amorphous TiO2 with 4.1 OH per nm², carrying the product of O-H* + MoOCl4 → O-MoOCl3* + HCl, reaction MoOCl3* + H2 → MoHCl3(OH)*, 1.46 nm² cell, gas at 10 Pa by transition-state theory on rev-vdW-DF2//r²SCAN+rVV10 (remark: not checked against measurements; one patch of a glass that a learned potential made; with estimated vibrations) → log10 of the rate constant of the reaction from the adsorbed state in s⁻¹ (250 °C) -4.8
bare Mo(110), reaction Ru(tmm)(CO)3 → Ru(tmm)(CO)2* + CO* (Ru(tmm)(CO)3 = tricarbonyl(trimethylenemethane)ruthenium) at a full inhibitor layer of acetylacetone (enol) (bound by Hacac → C5H7O2* + ½ H2; 3.3 per nm²), less one molecule per cell,, 1.54 nm² cell, gas at 10 Pa by transition-state theory on optB88-vdW//r²SCAN+rVV10 (remark: not checked against measurements; from a constrained structure, not a true saddle; the top may be a constrained point on the way into the layer; the top may be too high; with estimated vibrations) → log10 of the rate constant of the reaction from the adsorbed state in s⁻¹ (250 °C) 3.7, log10 of the reverse rate constant in s⁻¹ (250 °C) 1.3, log10 of the forward rate per site in s⁻¹, ignoring the reverse reaction (250 °C) -4.0
bare W(110) slab, reaction [C4H9S]* + Hf(MeCp)2Me2 → Me* + [C4H9S]Hf(MeCp)2Me (Hf(MeCp)2Me2 = dimethylbis(methylcyclopentadienyl)hafnium) at a full inhibitor layer of butanethiol (bound by BuSH → C4H9S* + ½ H2; 6.1 per nm²), less one molecule per cell,, A = 1.48 nm², P = 10 Pa by transition-state theory on rev-vdW-DF2//r²SCAN+rVV10 (remark: not checked against measurements; from a constrained structure, not a true saddle; the reference layer relaxed to a lower form; with estimated vibrations) → log10 of the rate constant of the reaction from the adsorbed state in s⁻¹ (250 °C) -42.8
a-HfO<sub>2</sub> with an OH site density of 6.7 sites/nm², reaction O-H* + Hf(NMe2)4 → O-Hf(NMe2)3* + HNMe2 (Hf(NMe2)4 = tetrakis(dimethylamido)hafnium) at a full inhibitor layer of octylphosphonic acid (bound by OctPO3H2 + OH* → PC8H17O3* + H* + H2O; 5.0 per nm²), A = 1.19 nm², P = 10 Pa by transition-state theory on HSE06-D3(BJ)//r²SCAN+rVV10 (remark: not checked against measurements; from a constrained structure, not a true saddle; one patch of a glass that a learned potential made; the reference layer relaxed to a lower form; with estimated vibrations) → log10 of the rate constant of the reaction from the adsorbed state in s⁻¹ (250 °C) -142.7